We ran DFT (PBE) on Sn2CGe (Pmm2) and found that its atomic volume is 22.5 A^3/atom.